Calculated properties

[PBEsol] Cd5Al3 (Amm2), -1.5% biaxial strain in the (001) plane, other dimensions held (remark: doubtful): strain energy = 5.612 meV/atom